DFT results

pyrite-type HAlO₂, point defect F(O), 1 in 16 by r2SCAN+rVV10 => net spin moment of the cell 1 μB, largest spin moment on one atom 0.118 μB
sulvanite-type Cu₃TaS₄ (space group P4̄3m), point defect Mg(Cu), 1 in 12 by DFT (PBEsol) (remark: doubtful) => net spin moment of the cell 0.410 μB, largest spin moment on one atom 0.056 μB
LaYGeO₅ (space group Pc), point defect N(O) (site 4 of 10), 1 in 20 by r2SCAN meta-GGA => net spin moment of the cell 1 μB, largest spin moment on one atom 0.571 μB
willemite-II Si3N4 (space group I-43d), neutral Si vacancy, 28-atom cell by DFT (PBE) => net spin moment of the cell 4 μB, largest spin moment on one atom 0.736 μB
ScInSiGeO7 (space group P1), N substituting for O (site 2 of 7), 1 in 21 by r2SCAN meta-GGA => net spin moment of the cell 1 μB, largest spin moment on one atom 0.614 μB
SnSSe (space group P3̄m1), point defect Ta(Sn), under -0.8% of biaxial strain in the (0001) plane (on the ordered crystal's own axes), 12.5% Ta by r2SCAN+D3(BJ)-ATM (remark: doubtful: the moment doesn't fit the electron count, so bands are partly filled on this k-mesh) => net spin moment of the cell 0.555 μB, largest spin moment on one atom 0.142 μB
cubic perovskite KMnF₃, point defect Cs(K), 1 in 8 by PBEsol+U => net spin moment of the cell 0.000 μB, largest spin moment on one atom 4.663 μB
α-quartz SiO₂ (space group P3₂21), point defect Ag(Si), 1 in 9 by DFT (PBE) => net spin moment of the cell 1 μB, largest spin moment on one atom 0.165 μB
WMo₃S₅Se₃ (space group Pm), point defect Fe(Mo) (next to 5 S and 1 Se), 1 in 6 by PBE+D3(BJ) => net spin moment of the cell 2 μB, largest spin moment on one atom 1.751 μB
Sn₂SiGe₃ (space group P3m1), point defect V(Sn)[0] (site 1 of 4), 36-atom cell by HSE06 hybrid DFT (remark: doubtful) => net spin moment of the cell 0.014 μB
CdI2-type MgBr2 (space group P-3m1), Se substituting for Br, under -0.5% of biaxial strain in the (0001) plane, 1 in 18 by PBE+D3(BJ) => net spin moment of the cell 1 μB, largest spin moment on one atom 0.322 μB
Ge3Si3N8 (space group Imm2), In substituting for Si (4-fold site), 1 in 6 by DFT (PBE) (remark: doubtful) => net spin moment of the cell 0.147 μB, largest spin moment on one atom 0.022 μB
In₂Ga₄As₅Sb (space group P3m1), point defect Si(As) (site 3 of 5), 6.67% Si by r2SCAN meta-GGA (remark: doubtful: the moment doesn't fit the electron count, so bands are partly filled on this k-mesh) => net spin moment of the cell 0.556 μB, largest spin moment on one atom 0.059 μB
Sc3InN4 (space group Fmmm), C substituting for N (site 2 of 3), 1 in 16 by DFT (PBEsol) (remark: doubtful) => net spin moment of the cell 0.185 μB, largest spin moment on one atom 0.070 μB
L12 NiPt3 (space group Pm-3m), Zn substituting for Pt, 16.7% Zn by WC (remark: doubtful) => net spin moment of the cell 1.676 μB
CrTaO₄ (space group Cmmm), point defect Nb(Ta), 1 in 4 by DFT (PBE) => net spin moment of the cell 12 μB, largest spin moment on one atom 2.772 μB
PbBi2ZrO6 (space group R3), neutral Pb-on-Bi antisite (site 2 of 2), 30-atom cell by r2SCAN meta-GGA => net spin moment of the cell 1 μB, largest spin moment on one atom 0.189 μB
pyrochlore La₂Ti₂O₇ (space group Fd3̄m), point defect Nb(Ti), 1 in 8 by DFT (PBEsol) (remark: doubtful: the moment doesn't fit the electron count, so bands are partly filled on this k-mesh) => net spin moment of the cell 0.778 μB, largest spin moment on one atom 0.147 μB
InAl₂Sb₂As (space group P3m1), point defect V(Sb)[0] (next to 3 Al and 1 In), 24-atom cell by mBJ (remark: doubtful: the moment doesn't fit the electron count, so bands are partly filled on this k-mesh) => net spin moment of the cell 0.890 μB, largest spin moment on one atom 0.054 μB
tetragonal SrTiO3 (space group I4/mcm), N substituting for O (6-fold site), 16.7% N by PBE+U => net spin moment of the cell 1 μB, largest spin moment on one atom 0.622 μB
SrLa₂P₂Cl₂ (space group Cc), point defect V(La)[0] (site 2 of 2), 28-atom cell by PW91 (remark: doubtful) => net spin moment of the cell 0.444 μB, largest spin moment on one atom 0.097 μB
FeBr₃ (space group R3̄), point defect V(Fe)[0], under -2.4% of biaxial strain in the (0001) plane, 32-atom cell by r2SCAN+rVV10 (remark: doubtful) => net spin moment of the cell 2 μB, largest spin moment on one atom 3.826 μB
GeSiO₄ (space group Pc), point defect Ga(Si), 1 in 4 by r2SCAN meta-GGA => net spin moment of the cell 1 μB, largest spin moment on one atom 0.200 μB
Mo₂Se₃Te (space group P3m1), point defect Bi(Se) (site 2 of 3), 1 in 12 by PBE+D3(BJ) (remark: doubtful) => net spin moment of the cell 0.263 μB, largest spin moment on one atom 0.038 μB